The complex formed by Ga on the As site and S incorporated on the As sublattice in ZB gallium(III) arsenide (charge 0, spin 1/2, about C1 symmetry, nucleus: As with 4 Ga at 2.45 to 2.51 Å, 3.95 Å from the atom with the most spin) was studied in DD-PBE0 on HSE06 geometries (remark: sensitive to the k-mesh; the sign means little, as η is near 1), where its eQV_zz/h at the ⁷⁵As nucleus equals -13.2 MHz.